Within v2-sregTM, a scandium atom occupying a calcium lattice site (Sc_Ca) in PtCaSiGe2 (I4mm) (1 out of 5) is found to have a mean density of states in a window of roughly ±0.4 eV centred on EF of 0.312 states/eV per atom.